First-principles data

GGA-PBEsol run on 4H-SiC, substitutional vanadium impurity at the carbon site, 4H polytype, V displaced from the quasi-cubic C site into a vacancy-interstitial-like configuration, q = +3 (remark: from a small supercell, whose images affect the defect strongly) finished: on-site IFC of V (softest axis) = 25.4 eV/Å², V self-force constant in the principal direction of intermediate stiffness = 30.4 eV/Å², on-site IFC of V (stiffest axis) = 30.4 eV/Å²
GGA-PBEsol run on zinc-blende AlAs [No. 216], substitutional vanadium impurity at the aluminum site, neutral defect with 2 unpaired electrons finished: V self-force constant (same in all directions) = 11.5 eV/Å²
GGA-PBEsol run on rutile SnO2 [P42/mnm], V on Sn's site, charge +1 finished: on-site IFC of V (softest axis) = 14.8 eV/Å², V self-force constant in the principal direction of intermediate stiffness = 14.8 eV/Å², on-site IFC of V (stiffest axis) = 24.7 eV/Å²